Calculated properties

Calculations on In₂Al₃P₅ (space group #36) with evGW0 yield a calculated band gap Eg of 2.75 eV.
With r²SCAN, we obtain for KPbBiTeO₆ (space group #4) a calculated band gap Eg of 2.27 eV.
Calculations on Be₆BN₄ (space group #164) with HSE yield a calculated band gap Eg of 0.00 eV.
Calculations on Ni8Pt8B (space group I4/mmm) with r²SCAN yield a calculated band gap Eg of 0.00 eV.
Calculations on HgIn₂SnP₄ (space group #111) with GGA-PBEsol yield a calculated band gap Eg of 0.00 eV.
With an optimally tuned hybrid with spin-orbit coupling, we obtain for MgCdTe₂ (space group #122) a calculated band gap Eg of 2.84 eV.
With r2SCAN+U, we obtain for HgMoO₄ (space group #13) a calculated band gap Eg of 2.04 eV.
With HSE, we obtain for Zn₂₀BeS₂₀ (space group #1) a calculated band gap Eg of 2.82 eV.